## anatase TiO2 supercell of 12 formula units with 1 Ti replaced by Sr and 1 O vacancy, lowest arrangement found, stress-free, space group P1
PBEsol results
remark: not checked against measurements; the anatase cell is partly reconstructed
lowest zone-center optical phonon (35-atom cell, no LO-TO splitting): 61 cm-1
highest zone-center optical phonon (35-atom cell, no LO-TO splitting): 904 cm-1